compound, space group, system, functional, remark, result, measured
Al4BaMg8, No. 139, "Cd dopant on a Mg site (10-fold site), 1 in 32", HSE06, -, substitution energy E_sub -0.1 eV, -
C4CrTa2Zr, No. 12, -, MACE-MPA-0 (machine-learned potential), -, mean atomic volume 11 Å^3/atom, -
As2SbSn4, No. 121, "Cd dopant on a Sb site, 1 in 5", LDA, -, D(E) averaged from about 0.4 eV below to about 0.4 eV above E_F 0.295 states/eV per atom, -
OPb2SnSr, No. 123, -, r2SCAN, -, D(E) averaged from about 0.4 eV below to about 0.4 eV above E_F 0.236 states/eV per atom; Hill shear modulus 29.71 GPa; Young's modulus (Voigt–Reuss–Hill average) 75.70 GPa; Poisson's ratio (Hill) 0.274; isotropic aggregate V_P 3.410 km s⁻¹; transverse acoustic velocity v_T in polycrystalline form 1.903 km s⁻¹, -
LaBi3, I4/mmm, "(100) surface, 11.8 Å film", LDA (VWN), doubtful: it includes the strain energy of another functional's geometry, surface energy per unit area 0.8 J/m², -
Ni2Pt2W, No. 12, "(001) surface plane, 8.6 Å film", r2SCAN+rVV10, doubtful: it includes the strain energy of another functional's geometry, surface energy per unit area 3.0 J/m², -
Ir3Sc5, No. 2, "neutral interstitial H atom, 32-atom cell", PBEsol, -, D(E) averaged from about 0.4 eV below to about 0.4 eV above E_F 0.737 states/eV per atom, -
TaW3N4, P-6m2, "(11-20) surface, 4.3 Å film", HSE06, -, D(E) averaged from about 0.2 eV below to about 0.2 eV above E_F 0.380 states/eV per atom, -
AlB2-type TiB2, P6/mmm, "(10-11) surface, 10.1 Å film", PBEsol, -, D(E) averaged from about 0.2 eV below to about 0.2 eV above E_F 0.311 states/eV per atom, -
Fe5Al, C2/m, "Mn substituting for Fe (next to 8 Fe), 1 in 20", PBEsol, -, D(E) averaged from about 0.4 eV below to about 0.4 eV above E_F 1.052 states/eV per atom; degree of spin polarisation around E_F -2.73 %; net spin magnetization integrated over the cell 37.46 μ_B; maximum local spin moment 2.239 μ_B, -
AlGa2Ir3, No. 123, -, AM05, "doubtful: the average over energy may be far from the value at the Fermi level itself, and can even change the other way", D(E) averaged from about 0.4 eV below to about 0.4 eV above E_F 0.396 states/eV per atom, -
Y3Sc2In2N7, Imm2, "Cd substituting for In (site 2 of 2), 1 in 4", r2SCAN, -, substitution energy E_sub 2.0 eV, -
FeNi4Al3, Cmmm, -, r2SCAN, not the ground state; doubtful, B_0 179 GPa, -
MnCo5, P4/mmm, "(101) surface, 4.7 Å film", LDA, -, D(E) averaged from about 0.2 eV below to about 0.2 eV above E_F 1.295 states/eV per atom; degree of spin polarisation around E_F -50.20 %; maximum local spin moment 3.145 μ_B, -
ZrMoTe4, Cm, "sheet, 2 layers", HSE06, -, E_vac − E_F 5.5 eV, -
BiS2Sb3Te4, No. 6, "2D sheet, 2 layers", TASK, -, calculated lowest direct band-gap energy E_dir 0.964 eV, -
AgO2PS2Zn, No. 5, -, SevenNet-l3i5 (machine-learned potential), -, ΔE_f -1.0 eV per atom, -
Au3CuLi16, No. 87, -, HSE06, doubtful: it includes the strain energy of another functional's geometry, alloy formation enthalpy from the I4/m parent compounds AuLi4 and CuLi4 0.225 meV per atom, -
MnNi4Si5Ge, Cm, -, r2SCAN+rVV10, doubtful: it includes the strain energy of another functional's geometry, ΔE_f -0.2 eV per atom, -
Au4Ga8MnRe3, No. 42, -, PBEsol, -, magnetic moment per atom 0.2 μ_B/atom, -
Cu13Pd2, No. 2, -, r2SCAN, -, unit cell dimension a 5.720 Å; unit-cell parameter b 5.769 Å; c-axis length 6.292 Å, -
Cd2SSe, I212121, "neutral S vacancy (site 1 of 2), 32-atom cell, from the pure elements", PET-MAD-S 1.6+D3(BJ) (machine-learned potential), -, formation energy 3.2 eV, -
AlGa2Mg3, -, "thin film exposing the (010) face, about 7 Å thick ({001} on the underlying tetragonal axes), with In for the outermost Mg", r2SCAN-L, -, E_vac − E_F 4.1 eV, -
Cd2Zn3S2Te3, R3m, "(11-20) surface, 4.2 Å film", vdW-DF-cx, -, ionization potential 5.7 eV, -
NbCr, Pm-3m, -, MACE-MPA-0 (machine-learned potential), -, Hill shear modulus 48.29 GPa; Young's modulus (Voigt–Reuss–Hill average) 135.8 GPa; C11 426.7 GPa; C12 147.4 GPa; C44 19.15 GPa; Poisson's ratio (Hill) 0.406, -
AlCr4Te8, No. 216, -, r2SCAN, -, D(E) averaged from about 0.4 eV below to about 0.4 eV above E_F 0.312 states/eV per atom; degree of spin polarisation around E_F 40.50 %; maximum local spin moment 3.254 μ_B, -
Cu2Sc2Zn, No. 127, "In dopant on a Zn site, 1 in 6", r2SCAN, -, D(E) averaged from about 0.4 eV below to about 0.4 eV above E_F 0.737 states/eV per atom, -
Hg2GeSe4, I-4, -, r2SCAN, -, unit cell dimension a 5.760 Å; c-axis length 11.48 Å, "a = 5.691 Å (tetragonal, low-temperature modification)"
LiN2V, No. 122, "Hg dopant on a Li site, 1 in 8", WC, doubtful: it includes the strain energy of another functional's geometry, substitution energy E_sub 3.0 eV, -
YScIr, P-62m, -, r2SCAN+SOC, -, mean atomic volume 22 Å^3/atom, -
Ba2O6UZn, No. 225, -, B3PW91, -, calculated largest spacing between adjacent energy levels near the Fermi level 3.851 eV; calculated HOMO-LUMO energy gap ΔE_HL 3.851 eV, -
MoNb2Se10Ta2, No. 160, "neutral Se-site vacancy (site 2 of 10), 45-atom cell", HSE06+D3(BJ), -, D(E) averaged from about 0.4 eV below to about 0.4 eV above E_F 0.428 states/eV per atom, -